Hf$_{2}$MoPt (Fm-3m)
functional: DFT (r2SCAN)
hafnium 5d occupation number per atom: 2.9
centroid of the occupied Hf 5d PDOS (E$_{F}$ = 0): -2.69 eV
molybdenum 4d occupation number per atom: 5.6
centroid of the occupied Mo 4d PDOS (E$_{F}$ = 0): -1.66 eV
platinum 5d occupation number per atom: 8.7
centroid of the occupied Pt 5d PDOS (E$_{F}$ = 0): -4.58 eV

C8H14ClNO (P21)
functional: r²SCAN+rVV10
nitrogen 2p occupation number per atom: 3.9
mean energy of the filled nitrogen 2p states measured from the valence band edge: -7.74 eV
chlorine 3p occupation number per atom: 5.7
mean energy of the filled chlorine 3p states measured from the valence band edge: -1.45 eV

CaRhSn (P-62m)
functional: DFT (r2SCAN)
rhodium 4d occupation number per atom: 8.7
centroid of the occupied Rh 4d PDOS (E$_{F}$ = 0): -2.00 eV
tin 5s occupation number per atom: 1.5
centroid of the occupied Sn 5s PDOS (E$_{F}$ = 0): -7.55 eV
tin 5p occupation number per atom: 3.0
centroid of the occupied Sn 5p PDOS (E$_{F}$ = 0): -2.80 eV

Ba$_{2}$Pt$_{4}$ZnIn$_{3}$ (P-4m2)
functional: DFT (r2SCAN)
barium 5p occupation number per atom: 6.0
centroid of the occupied Ba 5p PDOS (E$_{F}$ = 0): -13.57 eV
platinum 5d occupation number per atom: 9.2
centroid of the occupied Pt 5d PDOS (E$_{F}$ = 0): -2.94 eV
zinc 3d occupation number per atom: 10
centroid of the occupied Zn 3d PDOS (E$_{F}$ = 0): -7.14 eV

SnGeO$_{3}$ (R-3)
functional: r²SCAN+rVV10
germanium 4p occupation number per atom: 0.9
mean energy of the filled germanium 4p states measured from the valence band edge: -6.13 eV
oxygen 2p occupation number per atom: 5.0
mean energy of the filled oxygen 2p states measured from the valence band edge: -4.45 eV

AgHfGeO$_{5}$ (C2/c)
functional: DFT (r2SCAN)
germanium 4p occupation number per atom: 0.9
mean energy of the filled germanium 4p states measured from the valence band edge: -4.39 eV
oxygen 2p occupation number per atom: 5.0
mean energy of the filled oxygen 2p states measured from the valence band edge: -2.66 eV

BaTeF6 (C2/m)
functional: DFT (r2SCAN)
fluorine 2p occupation number per atom: 5.7
mean energy of the filled fluorine 2p states measured from the valence band edge: -3.73 eV

BaAl2H8 (R-3m)
functional: DFT (r2SCAN)
barium 5p occupation number per atom: 6.0
mean energy of the filled barium 5p states measured from the valence band edge: -11.38 eV
aluminum 3p occupation number per atom: 1.9
mean energy of the filled aluminum 3p states measured from the valence band edge: -1.45 eV
hydrogen 1s occupation number per atom: 1.3
mean energy of the filled hydrogen 1s states measured from the valence band edge: -1.82 eV

Ba$_{2}$GeS$_{3}$F$_{2}$ (Pnma)
functional: DFT (r2SCAN)
sulfur 3p occupation number per atom: 4.8
mean energy of the filled sulfur 3p states measured from the valence band edge: -1.42 eV
fluorine 2p occupation number per atom: 5.8
mean energy of the filled fluorine 2p states measured from the valence band edge: -3.58 eV

ordered Hf$_{0.5}$Ti$_{1.5}$As (I4mm)
functional: DFT (r2SCAN)
arsenic 4p occupation number per atom: 3.8
centroid of the occupied As 4p PDOS (E$_{F}$ = 0): -4.42 eV

RbK2ZrF7 (Cm)
functional: DFT (r2SCAN)
fluorine 2p occupation number per atom: 5.7
mean energy of the filled fluorine 2p states measured from the valence band edge: -1.15 eV

LaTiSiO5 (C2/c)
functional: r²SCAN+U
silicon 3p occupation number per atom: 0.8
mean energy of the filled silicon 3p states measured from the valence band edge: -6.49 eV
oxygen 2p occupation number per atom: 5.0
mean energy of the filled oxygen 2p states measured from the valence band edge: -4.72 eV

AmSb$_{5}$O$_{12}$ (R-3m)
functional: DFT (r2SCAN)
antimony 5p occupation number per atom: 1.2
mean energy of the filled antimony 5p states measured from the valence band edge: -5.22 eV
oxygen 2p occupation number per atom: 5.0
mean energy of the filled oxygen 2p states measured from the valence band edge: -3.79 eV

SrAg$_{3}$Cd$_{2}$ (P6/mmm)
functional: DFT (r2SCAN)
silver 4d occupation number per atom: 9.9
centroid of the occupied Ag 4d PDOS (E$_{F}$ = 0): -4.93 eV
cadmium 4d occupation number per atom: 10
centroid of the occupied Cd 4d PDOS (E$_{F}$ = 0): -9.28 eV

MgZrAgSn (Pmmm)
functional: DFT (r2SCAN)
tin 5p occupation number per atom: 3.3
centroid of the occupied Sn 5p PDOS (E$_{F}$ = 0): -3.14 eV

Ta$_{6}$Nb$_{3}$Pt (P2$_{1}$/m)
functional: DFT (r2SCAN)
tantalum 5d occupation number per atom: 4.0
centroid of the occupied Ta 5d PDOS (E$_{F}$ = 0): -1.86 eV
niobium 4d occupation number per atom: 4.3
centroid of the occupied Nb 4d PDOS (E$_{F}$ = 0): -1.78 eV
platinum 5d occupation number per atom: 8.7
centroid of the occupied Pt 5d PDOS (E$_{F}$ = 0): -4.36 eV